bare m-HfO$_2$(001) surface, surface Hf atom (bonded to 6 O and H; 1.2 Å below the adsorbate-free surface's top heavy atom) beside reacted B2H6 (split into BH2 (on Hf and O) and BH4 (on Hf)), adsorption density 0.95 nm⁻² by r2SCAN+rVV10 (remark: the surface is metastable, as it has a lower form; other products may be lower) => shortest Hf–O bond 2.00 Å, max. Hf-O bond distance 2.32 Å, interatomic distance between bonded Hf and H atoms 2.31 Å
bare Ti(0001) substrate, ordered monolayer of the carboxylic acid C5H10O2 (R-COOH → RCOO* + ½ H2, R = butyl), 5.39 molecules/nm², 2 per cell by r2SCAN+rVV10 on rev-vdW-DF2 geometries (remark: this kind of calculation missed its lab check; r2SCAN+rVV10's magnetism here may be an artefact; such changes were mostly too negative; a carboxylate has bent over, and binds through its carbon too; without spin, though the layer may be magnetic) => overlayer-induced change in work function ΔW -1.69 eV
Al$_2$O$_3$ on (0001) Al$_{0.25}$Ga$_{0.75}$N, O atom (bonded to 1 Ga at 1.85 Å and 2 Al at 1.85 to 1.89 Å; 2.9 Å from the defect's centre; 0.9 Å into the amorphous Al2O3 from the interface at the Ga face (0001) of Al0.25Ga0.75N) at an N vacancy with added F (charge +2; 1.4 Å into the Al0.25Ga0.75N from the interface at the Ga face (0001) of Al0.25Ga0.75N) in a stack by hybrid DFT (HSE06) (remark: one small model of the interface; the glass has partly ordered) => oxygen partial atomic charge (IAO scheme, ground state) -0.83 e
Ir(EtCp)(CO)2 adsorbed on Ir(111) precovered with 1.9 (EtCp) per nm², 1.61 nm² of surface per periodic cell by optB88-vdW//rev-vdW-DF2 (remark: the same calculation in rev-vdW-DF2 missed its lab check on clean surfaces; an adsorbate's ring lies on the surface, and has nearly left its metal) => E$_{ad}$ (negative = bound) -2.99 eV, change in adsorption energy relative to the clean surface (positive = weaker binding) 0.59 eV
adsorbate-free Re(0001), reaction SiH2Cl2 → SiH2Cl* + Cl* (dissociative adsorption), cell cross-section 1.05 nm² parallel to the surface by r2SCAN+rVV10 (remark: not checked against measurements) => adsorption energy before reaction, E(adsorbed) − E(separated) -3.01 eV, energy of reaction, from isolated reactants to product -3.58 eV
perovskite polymorph of NaTaO$_3$, pseudomorphic (111) layer, equibiaxial strain +2%, crystal symmetry P21/c by r2SCAN+rVV10 (remark: not checked against measurements) => effective number of neighbours coordinating tantalum 6, largest deviation of Ta from its ideal lattice site 0.00 Å, largest deviation of O from its ideal lattice site 0.39 Å
clean GaAs(110), reaction SbH3(g) → SbH2* + H* (dissociative adsorption; SbH2 goes to the Ga atom and H to the As atom) at two bonded surface atoms (bare Ga and bare As), 1.35 nm² cell by transition-state theory on rev-vdW-DF2//r2SCAN+rVV10 (remark: r2SCAN+rVV10 missed its lab check on barriers) => lg(r/s⁻¹) per free surface site, gas → TS, 1 Torr, 400 °C -0.5, lg(r/s⁻¹) per free surface site, gas → TS, 1 Torr, 550 °C 0.1, lg(r/s⁻¹) per free surface site, gas → TS, 1 Torr, 700 °C 0.6, common logarithm of the rate constant in s⁻¹ for the adsorbed reactant to cross the barrier at 400 °C 6.7, common logarithm of the rate constant in s⁻¹ for the adsorbed reactant to cross the barrier at 550 °C 7.8, common logarithm of the rate constant in s⁻¹ for the adsorbed reactant to cross the barrier at 700 °C 8.6
gaseous YCl(NiPr2), name: chloro(diisopropylamido)yttrium by ωB97M-V//ωB97X-D3(BJ) (remark: not checked against measurements) => adiabatic IP (cation undergoes rearrangement) 5.26 eV